KNa2FeO3 (space group Pnma, no. 62) was studied in r2SCAN+U, by a search for non-collinear orders, where its M_tot (noncollinear) equals 0.00 μB per formula unit.